DFT results

r²SCAN+D3(BJ)-ATM predicts that a neutral O-site vacancy (4-fold site) in BaZnS2O8 (P-3) (36-atom cell, from the pure elements) has a defect formation enthalpy ΔHf of 3.22 eV.

DFT-LDA predicts that a Sb dopant on a Sn site (site 3 of 5) in Si6GeSn5 (Cm) (1 in 15) has a density of states N(E) averaged over approximately EF ± 0.4 eV of 0.169 states/eV per atom.